{"formula": "InGaZnO4 (amorphous, quench rate = 3 K/ps)", "case": "In atom (neighbours O at 2.02, 2.07, 2.12, 2.22 and 2.25 Å; nearest metal Ga at 3.07 Å; 2.33 Å from the defect) at an O vacancy (charge +2; the missing O was bonded to 3 In and 1 Zn; nearest metals In at 2.2 Å, In at 2.3 Å, In at 2.6 Å, Zn at 2.7 Å and Ga at 3.1 Å)", "xc": "r2SCAN", "remark": "such values missed their lab check, which had only other elements; a learned potential made the glass", "¹¹⁵In NMR quadrupolar coupling parameter C_Q [MHz]": 94, "asymmetry ηQ of the quadrupole coupling tensor": 0.69}